Calculated properties

1. La2In (001) surface [Pnma], film thickness 9.8 Å: r²SCAN (remark: doubtful: it includes the strain energy of another functional's geometry) E_surf 0.94 J/m^2